Calculations on In (I-43d, no. 220) with rSCAN yield a N(E) within ~0.2 eV of EF of 0.482 states/eV per atom.